First-principles data

the loss of one I atom from adsorbed SiI3N(CH3)2 to the Si/Ti-terminated Ti5Si3(0001) surface, leaving SiI2N(CH3)2* and I* was studied in rev-vdW-DF2 (remark: this method missed its lab check; the program warned about an electronic state; it probably has a faster way to split; the saddle is mainly another motion than the bond's breaking), where its transition-state energy relative to the adsorbed reactant equals 0.03 eV and its apparent activation energy relative to the gas-phase reactant equals -1.97 eV.

gaseous SnBrI (name: bromoiodotin) was studied in binary-encounter-Bethe (BEB) theory on Hartree-Fock orbitals with an ωB97M-V threshold (remark: this method missed its lab check), where its maximum total electron-impact ionization cross section equals 13.6 Å².

Within r²SCAN on HSE06 geometries, Ga on As's site next to a vacancy of As in zinc-blende GaAs (F-43m) (charge 0, spin 1/2, about C1 symmetry, nucleus: Ga with 3 As at 2.47 to 2.50 Å and 1 Ga at 2.58 Å, 2.58 Å from the atom with the most spin) is found to have a Voronoi atomic spin population ρ of 0.123 electrons.

Within DFT-HSE06, the platinum–selenium complex (Pt_Si–Se_Si) in diamond cubic Si (Fd-3m) (charge 0, spin 1, about C3v symmetry, nucleus: Si with 4 Si at 2.36 Å, 7.7 Å from the atom with the most spin, mean of 6 alike) (remark: the ground state is unsure; sensitive to the k-mesh) is found to have a Voronoi atomic spin population ρ of 0.013 electrons, a site-projected net spin of s character (PAW sphere) of 0.001 electrons and a p-projected spin magnetization within the atom's PAW sphere of 0.005 electrons.

Within PBEsol ΔSCF on r²SCAN+rVV10 geometries, a C atom (bonded to H and 2 C, and to Ru of the surface; C-C 1.44 Å, C-surface Ru 2.17 Å; one of 2 alike) of intact adsorbed PhSH on bare Ru(0001) slab (coverage 0.99 per nm²) (remark: not checked against measurements; at best metastable, as a reacted form is lower) is found to have a core-level C 1s binding-energy shift (relative to C bonded to H and 2 C in gaseous PhSH, C-C 1.39 Å, the higher in binding energy of 2 such, after adding the adsorbate-free surface's work function) of -0.88 eV.

Within DFT-r2SCAN, an O atom (bonded to 4 In; 2.58 Å from the defect) at an O vacancy holding one H (charge +1; as H on metal; the missing O was bonded to 4 In; nearest metals In at 2.1 Å, In at 2.2 Å, In at 2.3 Å, In at 2.8 Å and In at 3.8 Å) in a-InGaZnO (In:Ga:Zn = 4:1:1) (remark: such values missed their lab check; a learned potential made the glass) is found to have an electric quadrupole coupling constant C_Q of the O-17 nucleus of 0.96 MHz and an electric-field-gradient (EFG) asymmetry η of 0.55.

Within LC-ωPBE-D3(BJ)/SMD//B3LYP-D4, the aqueous-phase hydrolysis of the Mo-O linkage by H3O⁺ in the MoO2(OH)-OMoO2OH cluster representing MoO3 (1 further explicit water, etchant at 1 mol/L, hydrolysis) (remark: this method missed its lab check; the change with temperature is unreliable; rough, as its top isn't a saddle; the metal has fewer neighbors than in many solids, so may react far more easily than its film; the metal may hold too few waters; with so few waters the barrier may be far off; ωB97M-V's barriers on metals are below measured ones; forms with a further bridge, which can be much lower, were left out) is found to have a lg(k/s⁻¹) per bond from Eyring theory at 80 °C and c(etchant) = 1 mol/L of 3.5 and a lg(k/s⁻¹) per bond from Eyring theory at 160 °C and c(etchant) = 1 mol/L of 3.6.

hexagonal V2AlC (P6_3/mmc) (MAX-phase structure, in tension along [2-1-10], other stresses relaxed) was studied in DFT-r2SCAN (remark: not checked against measurements; run without spin, though a magnetic state lies lower at the highest stress; approximate; only a few wavevectors were tested), where its elastic-instability-limited theoretical strength (true stress) equals 32.0 GPa and its relative elongation ΔL/L0 at the first loss of stability equals 17.7 %.

Within HISS, a copper substitutional on lanthanum (Cu_La) in A-La2O3 (net spin 0 μB at charge 0 and 1 μB at charge -1) (remark: it has rearranged away from the named sites; such barriers missed their lab check, and real ones can be far lower) is found to have a classical activation energy for electron capture at charge 0, from the CC diagram of 1.43 eV and an Eb (Marcus), electron capture, q = 0 of 1.32 eV.

Within r²SCAN+rVV10, an unsupported (001) nanosheet comprising 6 cationic layers of antipolar Pbca-HfO2 (indexed on a 10.0 × 5.2 × 5.0 Å cell, bare, doped with 1 Si for Hf per 52 Å² cell, dopants in the middle layers) (remark: not checked against measurements) is found to have a site-averaged silicon effective coordination number of 4.0, a ⟨d_bond⟩ of Si of 1.672 Å, an average Bader charge of Si of 3.18 e and a bond-vector change averaged over bonds far from the dopants of 0.03 Å.

Within r²SCAN+rVV10, the reaction As-Se + HCl → As-Cl + H-Se of one molecule with one As-Se bond in glassy As2Se3 (at one 2.4 Å bond picked as typical, with the attacked As bonded to 3 Se, and the leaving Se to 1 Se and 1 As at an angle of 97° to the bond, with the molecule beside it, before it reacts) (remark: a learned potential made the glass) is found to have a d(As–Se) between the attacked and leaving atoms of 2.40 Å, a r(As_attacked–Cl_molecule) of 5.43 Å, a separation of the migrating hydrogen from the molecule-derived chlorine of 1.34 Å and a r(leaving Se···transferred H) of 4.39 Å.

SiH2I2* dissociation to SiHI2* + H* over Si-precovered, Si-terminated Mo3Si(110) (8.9 adatoms/nm²) (1.35 nm² cell) was studied in RPBE//rev-vdW-DF2 (remark: not checked against measurements; an adsorbed state may be short-lived), where its ΔE_rxn (species adsorbed separately) equals -0.54 eV.

Within DD-PBE0 on HSE06 geometries, F on O's site next to Ga on Hf's site in HfZrO4 (Pc) (polar orthorhombic phase, Hf and Zr in alternate (001) planes, charge +1, spin 1/2, on the O site with 2 Hf and 1 Zr at a mean 2.11 Å, about C1 symmetry, nucleus: F with 1 Hf at 2.08 Å and 1 Zr at 2.21 Å, part of the defect, 2.66 Å from the atom with the most spin) (remark: a lower, rearranged state exists) is found to have an isotropic part of the fluorine-19 hyperfine coupling of -0.73 MHz, an anisotropic hf coupling A_aniso of ¹⁹F (A∥ = A_iso + 2A_aniso) of 11.3 MHz and a Voronoi atomic spin population ρ of 0.004 electrons.

Within DFT-r2SCAN, substitutionally Mo-doped Zn2SnO4 (P4122) (6.25% of Zn sites, 1.5×10²¹ cm⁻³) (periodic array of neutral dopants, site beside 6 O, at the undoped r2SCAN lattice, no spin-orbit coupling) (remark: the same calculation in HSE06 missed its lab check) is found to have a c-axis electron conductivity mass of the pristine host under equivalent rigid-band n-type doping of 0.465 m0 and an in-plane (⊥ c) electron optical mass for the rigid-band host at equal carrier concentration of 0.474 m0.

Within PBEsol on r²SCAN geometries, dissolved Pd in RhSi (Pnma) (rich limits set by the pure elements or spontaneous vacancies, ignoring other compounds) (remark: the same calculation in r2SCAN missed its lab check) is found to have an equilibrium activation energy Q for diffusion via Si vacancies in the Rh-rich limit, measured from its lowest-energy site of 2.67 eV and a Si-rich equilibrium activation enthalpy of diffusion via V_Si, with its most stable site as the zero of energy of 7.98 eV.

Zr on Si's site next to interstitial K in α-quartz SiO2 (P3221) (charge 0, spin 1/2, about C1 symmetry, nucleus: K with 8 O at 2.43 to 3.04 Å, part of the defect, 3.22 Å from the atom with the most spin) was studied in DFT-HSE06 (remark: this charge is never the stable one), where its e²qQ/h of ³⁹K equals -5.06 MHz, its EFG asymmetry (Vxx − Vyy)/Vzz equals 0.65, its Voronoi atomic spin population ρ equals 0.009 electrons, its site-projected net spin of s character (PAW sphere) equals 0.001 electrons, its p-projected spin magnetization within the atom's PAW sphere equals 0.001 electrons and its atomic d spin population ρd (PAW sphere) equals 0.001 electrons.